## double perovskite tricalcium tellurate, Li-for-Ca substitution, under growth conditions most conducive to the defect, on the 2a site at (0, 0, 0)
r2SCAN with HSE06 band edges results
remark: further charges may be stable
defect formation energy at the valence band maximum (q = +1): 1.72 eV
defect formation energy at the valence band maximum (q = 0): 1.48 eV
defect formation energy at the valence band maximum (q = -1): 2.72 eV

## MnVSbO₆(001) slab in No. 60, terminated by O over O and O, from the bulk band edges
HSE06 hybrid DFT results
IP: 6.82 eV

## Cu₂Ti₀.₂₅La₀.₇₅In in No. 225, configurationally random alloy
r2SCAN meta-GGA results
mixing enthalpy: 4.9 meV/atom
regular solution parameter Ω: 0.105 eV per shared site
density ρ: 7.82 g cm⁻³
relative volume of mixing ΔV_mix/V_Vegard: 1.6 %

## KPb2Br5 in I4/mcm, (001) surface, ending in half a plane of K over 2 Br, from the bulk band edges
r2SCAN+rVV10 results
E_vac − E_CBM: 2.47 eV